DFT results

At the PBEsol level, cubic CoMn2Cr (Fm-3m) (+1.6% biaxial strain in the (110) plane) (remark: doubtful) shows a magnetization M of 1.21 μ_B/atom.
According to EV93, monoclinic In2Sr2O2S3 (C2/m) (remark: doubtful) has a hole effective mass mh* harmonically averaged over directions of 1.238 m0.